With DFT (r2SCAN), we obtain for an O atom (bonded to 2 In and 1 Zn; 2.64 Å from the defect) at interstitial H (charge -1; as H on metal; nearest metals In at 1.9 Å, In at 2.1 Å, In at 2.8 Å, In at 2.8 Å and Zn at 2.9 Å) in low-density non-crystalline InGaZnO4 (mass density 4.75 g/cm³) (remark: not checked against measurements; a learned potential made the glass; the structure isn't a minimum in HSE06; usually not the lowest form at this charge; without the cell's charged background, about 0.2 eV higher per unit of positive charge; with the core hole its sign may differ) an initial-state O 1s binding-energy shift (relative to its element's mean in the defect-free film) of -0.48 eV and an initial-state O 1s binding-energy shift (relative to the same atom without the defect) of -0.50 eV. With DFT (r2SCAN), we obtain for an O atom (bonded to 4 In; 2.61 Å from the defect) at interstitial H (charge -1; as H on metal; nearest metals Zn at 1.6 Å, In at 2.0 Å, In at 2.4 Å, Zn at 2.8 Å and Ga at 3.7 Å) in amorphous indium gallium zinc oxide with an atomic ratio of In:Ga:Zn = 2:1:1 (remark: not checked against measurements; a learned potential made the glass; usually not the lowest form at this charge; includes a lasting rearrangement of the glass; without the cell's charged background, about 0.2 eV higher per unit of positive charge; with the core hole its sign may differ) an initial-state O 1s binding-energy shift (relative to its element's mean in the defect-free film) of -0.23 eV and an initial-state O 1s binding-energy shift (relative to the same atom without the defect) of -0.11 eV. With DFT (r2SCAN), we obtain for an O atom (bonded to 4 Zn; 3.08 Å from the defect) at interstitial H (charge +1; as a hydroxyl; nearest metals Ga at 2.2 Å, Zn at 2.4 Å, Zn at 2.5 Å, Zn at 2.6 Å and Ga at 2.7 Å) in amorphous gallium zinc oxide with an atomic Ga:Zn ratio of 1:1 (remark: not checked against measurements; a learned potential made the glass; without the cell's charged background, about 0.2 eV higher per unit of positive charge; with the core hole its sign may differ) an initial-state O 1s binding-energy shift (relative to its element's mean in the defect-free film) of -0.12 eV and an initial-state O 1s binding-energy shift (relative to the same atom without the defect) of -0.08 eV. Calculations on an O atom (bonded to 2 In and 2 Zn; 3.35 Å from the defect) at interstitial H (charge -1; as a hydroxyl; nearest metals Zn at 2.3 Å, Zn at 2.4 Å, In at 2.5 Å, In at 2.7 Å and In at 3.3 Å) in amorphous indium gallium zinc oxide with an atomic ratio of In:Ga:Zn = 2:1:2 with DFT (r2SCAN) (remark: not checked against measurements; a learned potential made the glass; metals trap two of the electrons, and in HSE06 such forms are almost never as stable as charge +1; includes a lasting rearrangement of the glass; without the cell's charged background, about 0.2 eV higher per unit of positive charge; with the core hole its sign may differ) yield an initial-state O 1s binding-energy shift (relative to its element's mean in the defect-free film) of 0.21 eV and an initial-state O 1s binding-energy shift (relative to the same atom without the defect) of 0.07 eV. Calculations on an O atom (neighbours Zn at 1.94 Å (which has 5 O), In at 2.04 Å (6 O), In at 2.18 Å (4 O); 3.98 Å from the defect) at an O vacancy (charge 0; the missing O was bonded to 2 In, 1 Ga and 1 Zn; nearest metals Ga at 1.6 Å, In at 1.8 Å, Zn at 2.3 Å, In at 2.7 Å and In at 3.5 Å) in amorphous indium gallium zinc oxide with an atomic ratio of In:Ga:Zn = 5:1:6 with DFT (r2SCAN) (remark: not checked against measurements; a learned potential made the glass; with the core hole its sign may differ) yield an initial-state O 1s binding-energy shift (relative to its element's mean in the defect-free film) of -0.29 eV and an initial-state O 1s binding-energy shift (relative to the same atom without the defect) of -0.32 eV. Calculations on an O atom (bonded to 2 In and 2 Ga; 3.99 Å from the defect) at interstitial H (charge -1; as a hydroxyl; nearest metals Zn at 2.3 Å, Ga at 2.4 Å, Ga at 2.4 Å, In at 2.8 Å and In at 3.2 Å) in amorphous In-Ga-Zn oxide (In:Ga:Zn = 1:3:2) with DFT (r2SCAN) (remark: not checked against measurements; a learned potential made the glass; metals trap two of the electrons, and in HSE06 such forms are almost never as stable as charge +1; includes a lasting rearrangement of the glass; without the cell's charged background, about 0.2 eV higher per unit of positive charge; with the core hole its sign may differ) yield an initial-state O 1s binding-energy shift (relative to its element's mean in the defect-free film) of 0.15 eV and an initial-state O 1s binding-energy shift (relative to the same atom without the defect) of 0.12 eV. Calculations on an O atom (bonded to 2 Ga and 1 Zn; to 2 Ga and 2 Zn without the defect; 3.35 Å from the defect) at an O vacancy (charge +2; the missing O was bonded to 1 Ga and 2 Zn; nearest metals Ga at 1.8 Å, Zn at 2.6 Å, Zn at 3.0 Å, Zn at 3.3 Å and Zn at 3.5 Å) in amorphous indium gallium zinc oxide with an atomic ratio of In:Ga:Zn = 1:3:6 with DFT (r2SCAN) (remark: not checked against measurements; a learned potential made the glass; includes a lasting rearrangement of the glass; without the cell's charged background, about 0.2 eV higher per unit of positive charge; with the core hole its sign may differ) yield an initial-state O 1s binding-energy shift (relative to its element's mean in the defect-free film) of 0.67 eV and an initial-state O 1s binding-energy shift (relative to the same atom without the defect) of 0.10 eV. With DFT (r2SCAN), we obtain for an O atom (neighbours Ga at 1.83 Å (which has 4 O), Ga at 1.89 Å (4 O), Ga at 1.97 Å (5 O); 2.29 Å from the defect) at an O vacancy holding one H (charge +1; as H on metal; the missing O was bonded to 4 Ga; nearest metals Ga at 1.8 Å, Ga at 2.0 Å, Ga at 2.2 Å, Ga at 2.2 Å and Ga at 3.3 Å) in amorphous indium gallium oxide with an atomic In:Ga ratio of 1:2 (remark: not checked against measurements; a learned potential made the glass; without the cell's charged background, about 0.2 eV higher per unit of positive charge; with the core hole its sign may differ) an initial-state O 1s binding-energy shift (relative to its element's mean in the defect-free film) of 0.46 eV and an initial-state O 1s binding-energy shift (relative to the same atom without the defect) of 0.63 eV. With DFT (r2SCAN), we obtain for an O atom (bonded to 4 In; 3.62 Å from the defect) at an O vacancy (charge +2; the missing O was bonded to 2 In and 1 Ga; nearest metals Ga at 1.9 Å, In at 2.2 Å, In at 2.2 Å, In at 3.4 Å and In at 3.8 Å) in amorphous indium gallium zinc oxide with an atomic ratio of In:Ga:Zn = 3:1:1 (remark: not checked against measurements; a learned potential made the glass; includes a lasting rearrangement of the glass; without the cell's charged background, about 0.2 eV higher per unit of positive charge; with the core hole its sign may differ) an initial-state O 1s binding-energy shift (relative to its element's mean in the defect-free film) of -0.15 eV and an initial-state O 1s binding-energy shift (relative to the same atom without the defect) of 0.11 eV. With DFT (r2SCAN), we obtain for an O atom (bonded to 2 In and 2 Zn; 2.68 Å from the defect) at interstitial H (charge -1; as H on metal; nearest metals Zn at 1.6 Å, Zn at 1.8 Å, In at 2.2 Å, Zn at 2.6 Å and Zn at 3.4 Å) in amorphous indium zinc oxide with an atomic In:Zn ratio of 1:3 (remark: not checked against measurements; a learned potential made the glass; usually not the lowest form at this charge; includes a lasting rearrangement of the glass; without the cell's charged background, about 0.2 eV higher per unit of positive charge; with the core hole its sign may differ) an initial-state O 1s binding-energy shift (relative to its element's mean in the defect-free film) of 0.20 eV and an initial-state O 1s binding-energy shift (relative to the same atom without the defect) of -0.03 eV. With DFT (r2SCAN), we obtain for an O atom (bonded to 2 In and 2 Ga; 3.50 Å from the defect) at interstitial H (charge -1; as a hydroxyl; nearest metals Ga at 2.5 Å, Ga at 2.5 Å, Ga at 2.5 Å, In at 2.5 Å and Ga at 3.1 Å) in amorphous indium gallium oxide with an atomic In:Ga ratio of 1:1 (remark: not checked against measurements; a learned potential made the glass; metals trap two of the electrons, and in HSE06 such forms are almost never as stable as charge +1; includes a lasting rearrangement of the glass; without the cell's charged background, about 0.2 eV higher per unit of positive charge; with the core hole its sign may differ) an initial-state O 1s binding-energy shift (relative to its element's mean in the defect-free film) of -0.39 eV and an initial-state O 1s binding-energy shift (relative to the same atom without the defect) of -0.12 eV. Calculations on an O atom (bonded to 3 In; 3.34 Å from the defect) at interstitial H (charge -1; as a hydroxyl; nearest metals In at 2.6 Å, Zn at 2.7 Å, In at 2.7 Å, In at 2.7 Å and Zn at 2.8 Å) in amorphous indium zinc oxide with an atomic In:Zn ratio of 2:1 with DFT (r2SCAN) (remark: not checked against measurements; a learned potential made the glass; it may ionize in a larger cell; metals trap two of the electrons, and in HSE06 such forms are almost never as stable as charge +1; without the cell's charged background, about 0.2 eV higher per unit of positive charge; with the core hole its sign may differ) yield an initial-state O 1s binding-energy shift (relative to its element's mean in the defect-free film) of -0.35 eV and an initial-state O 1s binding-energy shift (relative to the same atom without the defect) of -0.16 eV. With DFT (r2SCAN), we obtain for an O atom (bonded to 1 In, 1 Ga and 2 Zn; 3.01 Å from the defect) at an O vacancy holding one H (charge -1; as H on metal; the missing O was bonded to 2 In and 2 Zn; nearest metals In at 1.3 Å, In at 1.7 Å, In at 2.8 Å, Zn at 3.8 Å and Ga at 3.8 Å) in amorphous indium gallium zinc oxide with an atomic ratio of In:Ga:Zn = 3:1:2 (remark: not checked against measurements; a learned potential made the glass; metals trap two of the electrons, and in HSE06 such forms are almost never as stable as charge +1; without the cell's charged background, about 0.2 eV higher per unit of positive charge; with the core hole its sign may differ) an initial-state O 1s binding-energy shift (relative to its element's mean in the defect-free film) of 0.93 eV and an initial-state O 1s binding-energy shift (relative to the same atom without the defect) of 0.42 eV. Calculations on an O atom (bonded to 4 In; 3.25 Å from the defect) at an O vacancy (charge 0; the missing O was bonded to 3 In; nearest metals In at 1.9 Å, In at 2.4 Å, In at 3.1 Å, In at 3.7 Å and In at 3.8 Å) in a-In2O3 with DFT (r2SCAN) (remark: not checked against measurements; a learned potential made the glass; the structure isn't a minimum in HSE06; it may ionize in a larger cell; includes a lasting rearrangement of the glass; with the core hole its sign may differ) yield an initial-state O 1s binding-energy shift (relative to its element's mean in the defect-free film) of 0.36 eV and an initial-state O 1s binding-energy shift (relative to the same atom without the defect) of -0.21 eV. With DFT (r2SCAN), we obtain for an O atom (bonded to 1 Ga and 2 Zn; 3.34 Å from the defect) at interstitial H (charge -1; as a hydroxyl; nearest metals Zn at 2.4 Å, Zn at 2.4 Å, Ga at 3.1 Å, In at 3.4 Å and Ga at 3.4 Å) in amorphous In-Ga-Zn oxide (In:Ga:Zn = 1:1:4) (remark: not checked against measurements; a learned potential made the glass; metals trap two of the electrons, and in HSE06 such forms are almost never as stable as charge +1; without the cell's charged background, about 0.2 eV higher per unit of positive charge; with the core hole its sign may differ) an initial-state O 1s binding-energy shift (relative to its element's mean in the defect-free film) of -0.14 eV and an initial-state O 1s binding-energy shift (relative to the same atom without the defect) of 0.13 eV.